First-principles data

We ran RPBE on a single Fe adatom at a close-packed step of Pt(100) (remark: the same calculation in r2SCAN+rVV10 missed its lab check on metal adatoms) and found that its adatom binding energy at the foot of the step, relative to the free atom (negative if bound) is -4.723 eV. When an isolated Pd adatom at the B-type step (triangular microfacet) on Ir(111) is calculated with DFT-PBEsol (remark: the same calculation in r2SCAN+rVV10 missed its lab check on metal adatoms), the adatom binding energy at the foot of the step, relative to the free atom (negative if bound) is -4.766 eV.